HSEsol gives Bi1 Na1 Te2 in R-3m, no. 166 a calculated direct band gap of 1.87 eV, a ρ of 6.37 g cm⁻³ and an energy relative to the most stable decomposition products of -53 meV/atom.
DFT-HSE06 gives paraguanajuatite (Bi2Se3) a calculated direct band gap of 0.82 eV. Experimentally, it has a band gap of 0.27 eV (tetradymite, 298 K).